Within PBE, ScInO₃ in R3c is found to have an average electron effective mass of 0.39 m_e.
Within PBEsol, AgMn₄O₈ in R3̄m (+0.8% uniaxial strain along [11-20]) is found to have an avg. transverse strain εT of -0.234 %.